First-principles data

HSE run on CaCdSn in No. 194 finished: average volume per atom = 27.3 Å³/atom
GGA-PBEsol run on BaSrZrTiO6 in No. 216 (remark: doubtful) finished: harmonic average of the effective mass of holes over crystal directions = 1.189 mₑ
HSE run on rhombohedral lanthanum gallate in No. 167, [0001]–[1-100] shear strain: +1.8% finished: computed Eg (direct) = 5.598 eV, ΔE vs. the undeformed cell = 0.956 meV atom⁻¹, shear stress component = 1.474 GPa [experiment: unstrained LaGaO3 (orthorhombic perovskite, Pnma): band gap 4.4 eV]
vdW-DF-cx run on ScOs2 in Fd-3m finished: average volume per atom = 16.4 Å³/atom